First-principles data

amorphous iron-silicon-boron (74 at.% Fe, 10 at.% Si and 16 at.% B)
functional: DFT (r2SCAN)
remark: a learned potential made the glass
phonon heat capacity C$_{v}$(500 K) in the harmonic approximation: 0.513 J/g·K
phonon heat capacity C$_{v}$(600 K) in the harmonic approximation: 0.522 J/g·K

amorphous germanium-tellurium (13 at.% Ge and 87 at.% Te)
functional: r2SCAN+rVV10
remark: a learned potential made the glass
phonon heat capacity C$_{v}$(100 K) in the harmonic approximation: 0.172 J/g·K
phonon heat capacity C$_{v}$(150 K) in the harmonic approximation: 0.189 J/g·K
phonon heat capacity C$_{v}$(200 K) in the harmonic approximation: 0.196 J/g·K
phonon heat capacity C$_{v}$(250 K) in the harmonic approximation: 0.200 J/g·K
phonon heat capacity C$_{v}$(300 K) in the harmonic approximation: 0.202 J/g·K
phonon heat capacity C$_{v}$(400 K) in the harmonic approximation: 0.204 J/g·K

amorphous nickel-molybdenum-nitrogen (76 at.% Ni, 14 at.% Mo and 10 at.% N)
functional: DFT (r2SCAN)
remark: a learned potential made the glass; some cells are partly ordered
phonon heat capacity C$_{v}$(500 K) in the harmonic approximation: 0.402 J/g·K
phonon heat capacity C$_{v}$(600 K) in the harmonic approximation: 0.407 J/g·K

amorphous Si-Ca-Zr-B-O (cation ratio Si:Ca:Zr:B = 55:20:17:8)
functional: r2SCAN+rVV10
remark: a learned potential made the glass
phonon heat capacity C$_{v}$(100 K) in the harmonic approximation: 0.254 J/g·K
phonon heat capacity C$_{v}$(150 K) in the harmonic approximation: 0.389 J/g·K
phonon heat capacity C$_{v}$(200 K) in the harmonic approximation: 0.497 J/g·K
phonon heat capacity C$_{v}$(250 K) in the harmonic approximation: 0.584 J/g·K
phonon heat capacity C$_{v}$(300 K) in the harmonic approximation: 0.654 J/g·K
phonon heat capacity C$_{v}$(400 K) in the harmonic approximation: 0.758 J/g·K

amorphous Al/Nb-doped HfO$_{2}$ (19 cation % Al and 5 cation % Nb)
functional: r2SCAN+rVV10
remark: a learned potential made the glass
phonon heat capacity C$_{v}$(100 K) in the harmonic approximation: 0.123 J/g·K
phonon heat capacity C$_{v}$(150 K) in the harmonic approximation: 0.186 J/g·K
phonon heat capacity C$_{v}$(200 K) in the harmonic approximation: 0.237 J/g·K
phonon heat capacity C$_{v}$(250 K) in the harmonic approximation: 0.276 J/g·K
phonon heat capacity C$_{v}$(300 K) in the harmonic approximation: 0.305 J/g·K
phonon heat capacity C$_{v}$(400 K) in the harmonic approximation: 0.343 J/g·K

amorphous Hf/Al-doped ZrO$_{2}$ (10 cation % Hf and 7 cation % Al)
functional: r2SCAN+rVV10
remark: a learned potential made the glass
phonon heat capacity C$_{v}$(500 K) in the harmonic approximation: 0.520 J/g·K
phonon heat capacity C$_{v}$(600 K) in the harmonic approximation: 0.537 J/g·K

amorphous germanium-antimony-tellurium-selenium (24 at.% Ge, 15 at.% Sb, 21 at.% Te and 40 at.% Se)
functional: r2SCAN+rVV10
remark: a learned potential made the glass
phonon heat capacity C$_{v}$(100 K) in the harmonic approximation: 0.196 J/g·K
phonon heat capacity C$_{v}$(150 K) in the harmonic approximation: 0.228 J/g·K
phonon heat capacity C$_{v}$(200 K) in the harmonic approximation: 0.242 J/g·K
phonon heat capacity C$_{v}$(250 K) in the harmonic approximation: 0.250 J/g·K
phonon heat capacity C$_{v}$(300 K) in the harmonic approximation: 0.254 J/g·K
phonon heat capacity C$_{v}$(400 K) in the harmonic approximation: 0.259 J/g·K

amorphous Si80B20 oxide
functional: r2SCAN+rVV10
remark: a learned potential made the glass; the cells have voids
phonon heat capacity C$_{v}$(100 K) in the harmonic approximation: 0.272 J/g·K
phonon heat capacity C$_{v}$(150 K) in the harmonic approximation: 0.421 J/g·K
phonon heat capacity C$_{v}$(200 K) in the harmonic approximation: 0.549 J/g·K
phonon heat capacity C$_{v}$(250 K) in the harmonic approximation: 0.659 J/g·K
phonon heat capacity C$_{v}$(300 K) in the harmonic approximation: 0.753 J/g·K
phonon heat capacity C$_{v}$(400 K) in the harmonic approximation: 0.901 J/g·K

amorphous iron-boron-phosphorus (78 at.% Fe, 10 at.% B and 12 at.% P)
functional: DFT (r2SCAN)
remark: a learned potential made the glass
phonon heat capacity C$_{v}$(500 K) in the harmonic approximation: 0.491 J/g·K
phonon heat capacity C$_{v}$(600 K) in the harmonic approximation: 0.498 J/g·K

amorphous germanium-antimony-tellurium (40 at.% Ge, 14 at.% Sb and 46 at.% Te)
functional: r2SCAN+rVV10
remark: a learned potential made the glass
phonon heat capacity C$_{v}$(500 K) in the harmonic approximation: 0.235 J/g·K
phonon heat capacity C$_{v}$(600 K) in the harmonic approximation: 0.236 J/g·K

amorphous (Al$_{0.51}$B$_{0.49}$)$_{2}$O$_{3}$
functional: r2SCAN+rVV10
remark: a learned potential made the glass
phonon heat capacity C$_{v}$(100 K) in the harmonic approximation: 0.273 J/g·K
phonon heat capacity C$_{v}$(150 K) in the harmonic approximation: 0.443 J/g·K
phonon heat capacity C$_{v}$(200 K) in the harmonic approximation: 0.594 J/g·K
phonon heat capacity C$_{v}$(250 K) in the harmonic approximation: 0.724 J/g·K
phonon heat capacity C$_{v}$(300 K) in the harmonic approximation: 0.832 J/g·K
phonon heat capacity C$_{v}$(400 K) in the harmonic approximation: 0.997 J/g·K

amorphous germanium-silicon-selenium-sulfur (19 at.% Ge, 28 at.% Si, 40 at.% Se and 13 at.% S)
functional: r2SCAN+rVV10
remark: a learned potential made the glass
phonon heat capacity C$_{v}$(500 K) in the harmonic approximation: 0.415 J/g·K
phonon heat capacity C$_{v}$(600 K) in the harmonic approximation: 0.420 J/g·K

amorphous SiN$_{0.064}$ (density 2.399 g/cm³)
functional: r2SCAN+rVV10
remark: a learned potential made the glass
phonon heat capacity C$_{v}$(100 K) in the harmonic approximation: 0.291 J/g·K
phonon heat capacity C$_{v}$(150 K) in the harmonic approximation: 0.456 J/g·K
phonon heat capacity C$_{v}$(200 K) in the harmonic approximation: 0.579 J/g·K
phonon heat capacity C$_{v}$(250 K) in the harmonic approximation: 0.665 J/g·K
phonon heat capacity C$_{v}$(300 K) in the harmonic approximation: 0.724 J/g·K
phonon heat capacity C$_{v}$(400 K) in the harmonic approximation: 0.796 J/g·K

amorphous Hf-Y-Zr-Al-O (cation ratio Hf:Y:Zr:Al = 31:29:26:14)
functional: r2SCAN+rVV10
remark: a learned potential made the glass
phonon heat capacity C$_{v}$(500 K) in the harmonic approximation: 0.453 J/g·K
phonon heat capacity C$_{v}$(600 K) in the harmonic approximation: 0.468 J/g·K

amorphous ITO (In:Sn = 54:46)
functional: r2SCAN+rVV10
remark: a learned potential made the glass
phonon heat capacity C$_{v}$(500 K) in the harmonic approximation: 0.426 J/g·K
phonon heat capacity C$_{v}$(600 K) in the harmonic approximation: 0.439 J/g·K

amorphous La-doped Ta$_{2}$O$_{5}$ (12 cation % La)
functional: r2SCAN+rVV10
remark: a learned potential made the glass
phonon heat capacity C$_{v}$(500 K) in the harmonic approximation: 0.348 J/g·K
phonon heat capacity C$_{v}$(600 K) in the harmonic approximation: 0.360 J/g·K

amorphous Si$_{33.9}$Al$_{4.2}$O$_{37.8}$N$_{24.2}$
functional: r2SCAN+rVV10
remark: a learned potential made the glass
phonon heat capacity C$_{v}$(500 K) in the harmonic approximation: 0.968 J/g·K
phonon heat capacity C$_{v}$(600 K) in the harmonic approximation: 1.04 J/g·K

amorphous antimony-selenium (54 at.% Sb and 46 at.% Se)
functional: r2SCAN+rVV10
remark: a learned potential made the glass
phonon heat capacity C$_{v}$(100 K) in the harmonic approximation: 0.194 J/g·K
phonon heat capacity C$_{v}$(150 K) in the harmonic approximation: 0.218 J/g·K
phonon heat capacity C$_{v}$(200 K) in the harmonic approximation: 0.229 J/g·K
phonon heat capacity C$_{v}$(250 K) in the harmonic approximation: 0.234 J/g·K
phonon heat capacity C$_{v}$(300 K) in the harmonic approximation: 0.237 J/g·K
phonon heat capacity C$_{v}$(400 K) in the harmonic approximation: 0.240 J/g·K

amorphous germanium-silicon-tellurium-selenium (5 at.% Ge, 7 at.% Si, 61 at.% Te and 27 at.% Se)
functional: r2SCAN+rVV10
remark: a learned potential made the glass
phonon heat capacity C$_{v}$(100 K) in the harmonic approximation: 0.182 J/g·K
phonon heat capacity C$_{v}$(150 K) in the harmonic approximation: 0.206 J/g·K
phonon heat capacity C$_{v}$(200 K) in the harmonic approximation: 0.217 J/g·K
phonon heat capacity C$_{v}$(250 K) in the harmonic approximation: 0.224 J/g·K
phonon heat capacity C$_{v}$(300 K) in the harmonic approximation: 0.228 J/g·K
phonon heat capacity C$_{v}$(400 K) in the harmonic approximation: 0.232 J/g·K

amorphous Hf-Al-Si-O (cation ratio Hf:Al:Si = 65:27:8)
functional: r2SCAN+rVV10
remark: a learned potential made the glass
phonon heat capacity C$_{v}$(100 K) in the harmonic approximation: 0.128 J/g·K
phonon heat capacity C$_{v}$(150 K) in the harmonic approximation: 0.196 J/g·K
phonon heat capacity C$_{v}$(200 K) in the harmonic approximation: 0.253 J/g·K
phonon heat capacity C$_{v}$(250 K) in the harmonic approximation: 0.297 J/g·K
phonon heat capacity C$_{v}$(300 K) in the harmonic approximation: 0.330 J/g·K
phonon heat capacity C$_{v}$(400 K) in the harmonic approximation: 0.374 J/g·K

amorphous Al77Ge13B10 oxide
functional: r2SCAN+rVV10
remark: a learned potential made the glass
phonon heat capacity C$_{v}$(500 K) in the harmonic approximation: 0.934 J/g·K
phonon heat capacity C$_{v}$(600 K) in the harmonic approximation: 0.987 J/g·K

amorphous Hf67Y19Zr14 oxynitride with 47% N
functional: r2SCAN+rVV10
remark: a learned potential made the glass
phonon heat capacity C$_{v}$(500 K) in the harmonic approximation: 0.330 J/g·K
phonon heat capacity C$_{v}$(600 K) in the harmonic approximation: 0.340 J/g·K

amorphous Fe69Co16Sc15
functional: DFT (r2SCAN)
remark: a learned potential made the glass; some cells are partly ordered
phonon heat capacity C$_{v}$(100 K) in the harmonic approximation: 0.254 J/g·K
phonon heat capacity C$_{v}$(150 K) in the harmonic approximation: 0.342 J/g·K
phonon heat capacity C$_{v}$(200 K) in the harmonic approximation: 0.385 J/g·K
phonon heat capacity C$_{v}$(250 K) in the harmonic approximation: 0.408 J/g·K
phonon heat capacity C$_{v}$(300 K) in the harmonic approximation: 0.422 J/g·K
phonon heat capacity C$_{v}$(400 K) in the harmonic approximation: 0.437 J/g·K

amorphous boron-carbon (15 at.% B and 85 at.% C, density 3.274 g/cm³)
functional: r2SCAN+rVV10
remark: a learned potential made the glass; the glass is under strong stress
phonon heat capacity C$_{v}$(100 K) in the harmonic approximation: 0.0551 J/g·K
phonon heat capacity C$_{v}$(150 K) in the harmonic approximation: 0.163 J/g·K
phonon heat capacity C$_{v}$(200 K) in the harmonic approximation: 0.315 J/g·K
phonon heat capacity C$_{v}$(250 K) in the harmonic approximation: 0.489 J/g·K
phonon heat capacity C$_{v}$(300 K) in the harmonic approximation: 0.667 J/g·K
phonon heat capacity C$_{v}$(400 K) in the harmonic approximation: 0.990 J/g·K

amorphous Si$_{16.2}$Al$_{11.5}$Ca$_{8.1}$B$_{6.8}$O$_{35.5}$N$_{21.8}$
functional: r2SCAN+rVV10
remark: a learned potential made the glass
phonon heat capacity C$_{v}$(100 K) in the harmonic approximation: 0.253 J/g·K
phonon heat capacity C$_{v}$(150 K) in the harmonic approximation: 0.411 J/g·K
phonon heat capacity C$_{v}$(200 K) in the harmonic approximation: 0.545 J/g·K
phonon heat capacity C$_{v}$(250 K) in the harmonic approximation: 0.658 J/g·K
phonon heat capacity C$_{v}$(300 K) in the harmonic approximation: 0.750 J/g·K
phonon heat capacity C$_{v}$(400 K) in the harmonic approximation: 0.886 J/g·K

amorphous Sn-Al-Zn-O (cation ratio Sn:Al:Zn = 54:24:22)
functional: r2SCAN+rVV10
remark: a learned potential made the glass
phonon heat capacity C$_{v}$(100 K) in the harmonic approximation: 0.175 J/g·K
phonon heat capacity C$_{v}$(150 K) in the harmonic approximation: 0.266 J/g·K
phonon heat capacity C$_{v}$(200 K) in the harmonic approximation: 0.340 J/g·K
phonon heat capacity C$_{v}$(250 K) in the harmonic approximation: 0.396 J/g·K
phonon heat capacity C$_{v}$(300 K) in the harmonic approximation: 0.439 J/g·K
phonon heat capacity C$_{v}$(400 K) in the harmonic approximation: 0.494 J/g·K

amorphous antimony-selenium-sulfur (40 at.% Sb, 38 at.% Se and 22 at.% S)
functional: r2SCAN+rVV10
remark: a learned potential made the glass
phonon heat capacity C$_{v}$(100 K) in the harmonic approximation: 0.208 J/g·K
phonon heat capacity C$_{v}$(150 K) in the harmonic approximation: 0.245 J/g·K
phonon heat capacity C$_{v}$(200 K) in the harmonic approximation: 0.262 J/g·K
phonon heat capacity C$_{v}$(250 K) in the harmonic approximation: 0.272 J/g·K
phonon heat capacity C$_{v}$(300 K) in the harmonic approximation: 0.277 J/g·K
phonon heat capacity C$_{v}$(400 K) in the harmonic approximation: 0.283 J/g·K

amorphous Al64Hf36 oxide
functional: r2SCAN+rVV10
remark: a learned potential made the glass
phonon heat capacity C$_{v}$(500 K) in the harmonic approximation: 0.528 J/g·K
phonon heat capacity C$_{v}$(600 K) in the harmonic approximation: 0.552 J/g·K

amorphous Sn48Zn37Ge15 oxide
functional: r2SCAN+rVV10
remark: a learned potential made the glass
phonon heat capacity C$_{v}$(500 K) in the harmonic approximation: 0.496 J/g·K
phonon heat capacity C$_{v}$(600 K) in the harmonic approximation: 0.512 J/g·K

amorphous germanium-tellurium-selenium (50 at.% Ge, 12 at.% Te and 38 at.% Se)
functional: r2SCAN+rVV10
remark: a learned potential made the glass
phonon heat capacity C$_{v}$(100 K) in the harmonic approximation: 0.220 J/g·K
phonon heat capacity C$_{v}$(150 K) in the harmonic approximation: 0.259 J/g·K
phonon heat capacity C$_{v}$(200 K) in the harmonic approximation: 0.277 J/g·K
phonon heat capacity C$_{v}$(250 K) in the harmonic approximation: 0.287 J/g·K
phonon heat capacity C$_{v}$(300 K) in the harmonic approximation: 0.292 J/g·K
phonon heat capacity C$_{v}$(400 K) in the harmonic approximation: 0.298 J/g·K

amorphous Ti-Nb-Ta-O (cation ratio Ti:Nb:Ta = 51:32:17)
functional: r2SCAN+rVV10
remark: a learned potential made the glass
phonon heat capacity C$_{v}$(100 K) in the harmonic approximation: 0.191 J/g·K
phonon heat capacity C$_{v}$(150 K) in the harmonic approximation: 0.297 J/g·K
phonon heat capacity C$_{v}$(200 K) in the harmonic approximation: 0.381 J/g·K
phonon heat capacity C$_{v}$(250 K) in the harmonic approximation: 0.444 J/g·K
phonon heat capacity C$_{v}$(300 K) in the harmonic approximation: 0.491 J/g·K
phonon heat capacity C$_{v}$(400 K) in the harmonic approximation: 0.552 J/g·K

amorphous Y-Lu-Hf-O (cation ratio Y:Lu:Hf = 53:27:20)
functional: r2SCAN+rVV10
remark: a learned potential made the glass
phonon heat capacity C$_{v}$(100 K) in the harmonic approximation: 0.148 J/g·K
phonon heat capacity C$_{v}$(150 K) in the harmonic approximation: 0.219 J/g·K
phonon heat capacity C$_{v}$(200 K) in the harmonic approximation: 0.271 J/g·K
phonon heat capacity C$_{v}$(250 K) in the harmonic approximation: 0.308 J/g·K
phonon heat capacity C$_{v}$(300 K) in the harmonic approximation: 0.333 J/g·K
phonon heat capacity C$_{v}$(400 K) in the harmonic approximation: 0.365 J/g·K